Simulation summary

formula & space group & system & functional & remark & result & lab value \\
\hline
cubic NaTaO3 & Pm-3m & at 4 GPa & r²SCAN+D3(BJ)-ATM+SOC & doubtful & directional harmonic mean hole mass ⟨1/m$_h$*⟩⁻¹ 1.580 mₑ & - \\
YMoSe$_3$ & P3m1 & ε_[11-20] = +0.75%, uniaxial & PBE+D3(BJ) & - & average DOS within approximately ±0.2 eV of the Fermi level 0.493 states/eV per atom; spin polarisation of the electronic states near the Fermi level 0.23 %; largest local spin magnetic moment μ$_{spin}$ 1.082 Bohr magnetons; E$_{strain}$ 0.232 meV per atom; uniaxial tensile stress (negative in compression) 0.324 GPa & - \\
TaNb$_2$Si$_6$ & C222 & - & PBE & - & average DOS within approximately ±0.2 eV of the Fermi level 0.382 states/eV per atom & - \\
CoNi$_2$Cu & P2/m & biaxially strained by -2.4% in the (010) plane & MACE-MPA-0 (machine-learned potential) & - & E$_{strain}$ 14.97 meV per atom; average in-plane stress (σ$_{xx}$ + σ$_{yy}$)/2 (tensile > 0) -9.183 GPa & - \\
SnO & - & sheet, -0.8% biaxial strain in its plane & PBE & - & calculated E$_{gap}$ 2.46 eV & - \\
Ti$_2$ZrSe$_6$ & - & free-standing 2D crystal & r²SCAN & doubtful: it includes the strain energy of another functional's geometry & formation energy -1.34 eV atom⁻¹ & - \\
Zr$_2$NTe & P4/mmm & - & MS2 & doubtful: it includes the strain energy of another functional's geometry & formation energy -0.16 eV atom⁻¹ & - \\
NiFe & R-3m & biaxially strained by +0.5% in the (0001) plane & PBEsol & doubtful & E$_{strain}$ 0.563 meV per atom & - \\
Be$_2$NiMgAl$_2$ & Pm & under 12 GPa & PBE & doubtful: the cells may differ in a second way, such as a distortion that only some of them made, so their differences needn't come from the stated change & avg. NN distance r$_{NN}$ 2.244 Å; mean bond length between the Mg site and its 12 nearest neighbours 2.676 Å & - \\
ordered Sc$_{0.5}$Al$_{0.5}$N & P3m1 & biaxially strained by -3% in the (0001) plane & PBE & - & length of lattice vector a 3.240 Å; c lattice constant 5.365 Å; crystallographic density D$_x$ 3.402 g cm⁻³; avg. NN distance r$_{NN}$ 1.940 Å; shortest Al–X distance (X in the first shell) 1.895 Å; longest Al bond length in the first coordination shell 1.954 Å & - \\
Ag2PbAsI & P3m1 & - & MACE-MPA-0 (machine-learned potential) & - & formation energy -0.16 eV atom⁻¹ & - \\
GeSi$_6$C & Pm & uniaxial ε_[010] = +2.4%, ε$_⊥$ = 0 & GFN1-xTB (tight binding) & - & average DOS within approximately ±0.2 eV of the Fermi level 0.047 states/eV per atom; E$_{strain}$ 5.128 meV per atom; uniaxial tensile stress (negative in compression) 3.618 GPa & - \\
R-phase BiFeO$_3$ & - & biaxially strained by -3% in the (0001) plane & PBE & not the ground state & length of lattice vector a 5.403 Å; c lattice constant 14.11 Å; crystallographic density D$_x$ 8.740 g cm⁻³; avg. NN distance r$_{NN}$ 2.035 Å; shortest Bi–X distance (X in the first shell) 2.365 Å; longest Bi bond length in the first coordination shell 2.449 Å & unstrained BiFeO3 (R3c): density = 8.31 g/cm³ (polycrystal, pycnometer); unstrained BiFeO3 (rhombohedrally distorted perovskite, R3c): a = 5.578, c = 13.868 Å (hexagonal setting) \\
MoSSe & P-6m2 & uniaxial ε_[11-20] = +3%, ε$_⊥$ = 0 & GFN1-xTB (tight binding) & doubtful: it relaxed to a cell whose proportions differ from the given one's by over 8% & directional harmonic mean hole mass ⟨1/m$_h$*⟩⁻¹ 1.454 mₑ; E$_{strain}$ 6.833 meV per atom; uniaxial tensile stress (negative in compression) 3.709 GPa & - \\
Ag$_2$Te & I4/mmm & - & LDA & doubtful: it includes the strain energy of another functional's geometry & formation energy 0.11 eV atom⁻¹ & Ag2Te (orthorhombic): formation enthalpy = -36 kJ/mol (298 K) \\
MnFe2 & C2/m & -2.4% biaxial strain in the (010) plane, other dimensions held & PBEsol & doubtful & E$_{strain}$ 20.23 meV per atom & - \\
high cristobalite (SiO$_2$) & - & biaxially strained by -1% in the (110) plane & non-SCC DFTB (tight binding) & - & E$_{strain}$ 2.696 meV per atom; average in-plane stress (σ$_{xx}$ + σ$_{yy}$)/2 (tensile > 0) -2.666 GPa & - \\
Cs$_2$SnI$_6$ double perovskite & - & uniaxial ε_[001] = +2%, ε$_⊥$ = 0 & PET-OMAD-S+D3(BJ) (machine-learned potential) & - & E$_{strain}$ 1.246 meV per atom; uniaxial tensile stress (negative in compression) 0.501 GPa & - \\
Mg2CdZnSe4 & P4mm & - & MACE-MPA-0 (machine-learned potential) & without LO-TO splitting & highest optical phonon frequency at Γ 227 cm⁻¹ & - \\
LaLuO$_2$S & P3m1 & biaxially strained by -1.5% in the (0001) plane & PBE & - & E$_{strain}$ 4.423 meV per atom; average in-plane stress (σ$_{xx}$ + σ$_{yy}$)/2 (tensile > 0) -2.122 GPa & - \\
Pb2RuHfO6 & I4/m & - & RPBE & - & average DOS within approximately ±0.2 eV of the Fermi level 0.292 states/eV per atom; spin polarisation of the electronic states near the Fermi level -91.21 %; largest local spin magnetic moment μ$_{spin}$ 1.327 Bohr magnetons & - \\
ordered Sc$_{0.6}$Ga$_{0.2}$Al$_{0.2}$N & I4mm & biaxially strained by +1.5% in the (001) plane & r²SCAN & - & out-of-plane strain normal to (001) -1.037 % & - \\
LiCrS2 & C2/m & -0.8% biaxial strain in the (001) plane & MACE-MPA-0 (machine-learned potential) & - & E$_{strain}$ 1.160 meV per atom; average in-plane stress (σ$_{xx}$ + σ$_{yy}$)/2 (tensile > 0) -1.456 GPa & - \\
wurtzite-stannite MgCu$_2$SiSe$_4$ & - & ε_[100] = -3%, uniaxial & revTPSS & - & effective mass of electrons 0.15 mₑ & - \\
D022 VPt3 & I4/mmm & - & LDA & - & calculated E$_{gap}$ 0.00 eV & - \\
Ag$_6$SnSb & Pmm2 & biaxially strained by +1% in the (001) plane & PBEsol & - & average DOS within approximately ±0.2 eV of the Fermi level 0.242 states/eV per atom; average in-plane stress (σ$_{xx}$ + σ$_{yy}$)/2 (tensile > 0) 1.199 GPa & - \\
SrHfAs6 & Cm & - & PET-MAD-S 1.6 (machine-learned potential) & - & atomic volume 22.6 A^3/atom & - \\
RbK2Mn3F9 & P6_3/mmc & - & r²SCAN & - & largest local spin magnetic moment μ$_{spin}$ 4.590 Bohr magnetons & - \\
Mo$_4$Cr$_3$N$_7$ & C2/m & - & PBEsol & - & atomic volume 9.3 A^3/atom & - \\
Hf$_2$TiSiO$_8$ & I-4m2 & [110]–[001] shear strain: +3.6% & PBE & - & effective mass of electrons 1.72 mₑ & - \\
Si4C3Ge & P3m1 & - & PBE & doubtful: it includes the strain energy of another functional's geometry & formation energy 0.05 eV atom⁻¹ & - \\
LiSnTeSe & R3m & - & PET-OMat-S (machine-learned potential) & - & wavenumber of the lowest-lying optical phonon at the Brillouin zone centre (negative if imaginary) 77.40 cm⁻¹ & - \\